Calculated properties

trigonal PtNi₂Cu₂Al₅ (P3m1); DFT-LDA; bulk modulus B_0 145 GPa